alpha-NaVO₃ by DFT (r2SCAN) => net magnetic moment μ 0.0 μ_B/atom